Calculated properties

Mn2GaPo in I4/mmm by r2SCAN => calculated band gap 0.00 eV
BaV3NS4 in Pmmn by r2SCAN => calculated band gap 0.20 eV
BiHgCs in Cmcm, no. 63 by HSE06 => calculated band gap 0.81 eV
GaInMgO4 in R3m, no. 160 by HSE06 => calculated band gap 3.75 eV